Calculated properties

Compound; Space group; Method; Remark; Energy of mixing from InAl2NAs2 and GaAl2NAs2 in the P3m1 structure [meV/atom]
monoclinic InGaAl4N2As4; Cm, No. 8; hybrid DFT (HSE06); doubtful: it includes the strain energy of another functional's geometry; -5.368